Computed values

unsupported (001) nanosheet comprising 6 cationic layers of orthorhombic Pca21-ZrO2, c-axis polarization, 1×2 cell (53 Å²) containing 1 O vacancy and 2 Al in place of Zr, the dopants in the outermost cation plane on the P+ side, with 2 OH⁻ adsorbed on P+ and 2 H⁺ on P−
functional: PBEsol on r2SCAN+rVV10 geometries
remark: not checked against measurements; includes a lasting rearrangement of the host
energy of solution with corundum consumed and monoclinic ZrO2 released: 0.382 eV per Al

a free-standing (-111) film of 6 cation layers cut from monoclinic (P21/c) HfO2, bare, doped with 1 Al for Hf and 1 interstitial H per 44 Å² cell, dopants in the second cation layer
functional: r2SCAN+rVV10
remark: not checked against measurements
solution energy E_sol of Al from corundum and H2O, with release of monoclinic HfO2: 0.849 eV per Al
dopant-induced shift in the vacuum-level step ΔE_vac (dopant side minus far side): 0.16 eV